A Taᵢ (q = 0) center in HfTa₂SnSe₈ (space group P2/m) (36-atom supercell) was studied in HSE06+D3(BJ), where its electronic DOS in a window of about ±0.4 eV centered on the Fermi energy equals 0.203 states/eV per atom.